DFT results

In/Ta-codoped HfO₂ in the antipolar Pbca phase, 3.12 cation% In and 3.12 cation% Ta, fully relaxed Hf₃₀InTaO₆₄ supercell, one special quasi-random structure; DFT (LDA) (remark: not checked against measurements); pseudocubic short-axis length: 4.948 angstrom; intermediate pseudocubic lattice parameter: 5.002 angstrom; longest pseudocubic lattice constant: 5.176 angstrom
tetragonal-phase Hf₀.₅Zr₀.₅O₂ with space group P42/nmc, polar-phase (111) in-plane lattice, ε_∥ = -3%, this phase in its lowest-energy epitaxial orientation, single quasirandom Hf₁₆Zr₁₆O₆₄ supercell; DFT (LDA) (remark: not checked against measurements; the tetragonal cell is distorted, and is tetragonal only on average); pseudocubic short-axis length: 5.066 angstrom; intermediate pseudocubic lattice parameter: 5.089 angstrom; longest pseudocubic lattice constant: 5.262 angstrom
monoclinic P21/c HfO₂ with 6.25% cation-site Gd doping and 1.56% of O sites vacant for charge compensation, polar-phase (001) in-plane lattice, ε_∥ = -2%, this phase in its lowest-energy epitaxial orientation, single quasirandom Hf₃₀Gd₂O₆₃ supercell; DFT-PBEsol (remark: not checked against measurements); pseudocubic short-axis length: 4.935 angstrom; intermediate pseudocubic lattice parameter: 5.142 angstrom; longest pseudocubic lattice constant: 5.382 angstrom
monoclinic P21/c Hf₀.₅Zr₀.₅O₂ with 6.25% cation-site Mg doping and 3.12% of O sites vacant for charge compensation, polar-phase (111) in-plane lattice, ε_∥ = 0%, this phase in its lowest-energy epitaxial orientation, single quasirandom Hf₁₅Zr₁₅Mg₂O₆₂ supercell; r2SCAN+rVV10 (remark: not checked against measurements; the monoclinic phase is strongly distorted); pseudocubic short-axis length: 5.078 angstrom; intermediate pseudocubic lattice parameter: 5.145 angstrom; longest pseudocubic lattice constant: 5.325 angstrom
antipolar o-HfO₂ (Pbca) doped with 3.12 cat.% V and with N on 1.56% of the anion sites, fully relaxed Hf₃₁VO₆₃N supercell, one special quasi-random structure; r2SCAN+rVV10 (remark: not checked against measurements); pseudocubic short-axis length: 4.981 angstrom; intermediate pseudocubic lattice parameter: 5.041 angstrom; longest pseudocubic lattice constant: 5.212 angstrom
tetragonal polymorph of HfO₂ (P42/nmc) with 3.12% of its cation sites taken by La and 3.12% by Ta, fully relaxed Hf₃₀LaTaO₆₄ supercell, one special quasi-random structure; DFT-HSE06 (remark: not checked against measurements; the tetragonal cell is distorted, and is tetragonal only on average); pseudocubic short-axis length: 5.087 angstrom; intermediate pseudocubic lattice parameter: 5.092 angstrom; longest pseudocubic lattice constant: 5.226 angstrom
tetragonal polymorph of Hf₀.₅Zr₀.₅O₂ (P42/nmc) with 6.25% of its cation sites taken by Y and 6.25% by Ta, polar-phase (001) in-plane lattice, ε_∥ = 0%, this phase in its lowest-energy epitaxial orientation, single quasirandom Hf₁₄Zr₁₄Y₂Ta₂O₆₄ supercell; DFT (LDA) (remark: not checked against measurements); pseudocubic short-axis length: 5.007 angstrom; intermediate pseudocubic lattice parameter: 5.021 angstrom; longest pseudocubic lattice constant: 5.202 angstrom
antipolar o-HfO₂ (Pbca) doped with 3.12 cat.% Sc and with F on 1.56% of the anion sites, fully relaxed Hf₃₁ScO₆₃F supercell, one special quasi-random structure; DFT-r2SCAN (remark: not checked against measurements); pseudocubic short-axis length: 5.006 angstrom; intermediate pseudocubic lattice parameter: 5.065 angstrom; longest pseudocubic lattice constant: 5.228 angstrom